Calculated properties

optB86b-vdW on r²SCAN geometries gives vacancy-mediated migration of Mg in nickel monoaluminide (NiAl) (#221) (on Al's site, paired with a vacancy of Al) (remark: not checked against measurements) a solute–vacancy binding energy (positive = attractive) of 0.09 eV.